According to r2SCAN on r2SCAN+rVV10 geometries, a surface Mo atom (bonded to 10 Mo, and to C of the adsorbate; level with the adsorbate-free surface's top heavy atom; one of 2 alike) beside intact adsorbed benzene on bare Mo(110) (coverage 0.89 per nm²) has an initial-state Bader charge of Mo (no core hole) of 0.10 e, a Bader charge on core-ionised Mo, counting the hole's positive charge of -0.34 e and a range of initial-state Mo 3d5/2 core-level shifts among like atoms (max − min) of 0.18 eV.